Simulation summary

| formula | system | theory | remark | minority-minus-majority spin splitting of the conduction band minimum (CBM) [eV] |
|---|---|---|---|---|
| 3C polytype of SiC (F-43m) with boron substituting for 3.12% of the carbon at a dopant density of 1.5×10²¹ cm⁻³ | periodic neutral impurities, r2SCAN lattice of the undoped host, spin-orbit coupling neglected | HSE06 on r2SCAN geometries | not checked against measurements; unreliable, as the coarse k-mesh may polarize the carriers falsely; its carriers are neither clearly free nor bound | 0.005 |